Computed values

[DFT-LDA] Ga5ZnNb2 (Cmmm): atomic volume = 15.0 Å³/atom
[DFT-LDA] TlLiI2 (Cmcm): atomic volume = 33.1 Å³/atom
[DFT (PBEsol)] MgLiP (P6_3mc): atomic volume = 17.8 Å³/atom
[DFT (PBEsol)] Cu6ScY (P4/mmm): atomic volume = 14.6 Å³/atom
[r2SCAN+rVV10] GaAgBa2 (R3m): atomic volume = 40.7 Å³/atom
[DFT (PBEsol)] In2LiKSe4 (I-4): atomic volume = 29.0 Å³/atom
[PET-MAD-S 1.6+D3(BJ) (machine-learned potential)] CsK2I3 (P-3m1): atomic volume = 46.9 Å³/atom
[DFT (PBEsol)] Rb2SCl6 (Fm-3m), +1% uniaxial strain along [111]: atomic volume = 26.6 Å³/atom
[MACE-MPA-0 (machine-learned potential)] In6Ir (P4/mmm), at 1 GPa: atomic volume = 24.3 Å³/atom
[r2SCAN meta-GGA] RbCsS (P6_3/mmc): atomic volume = 35.5 Å³/atom
[DFT (PBEsol)] ZnCsSbBrCl5 (P1): atomic volume = 33.4 Å³/atom
[DFT (PBEsol)] NiCu2ScB (P4/mmm): atomic volume = 12.3 Å³/atom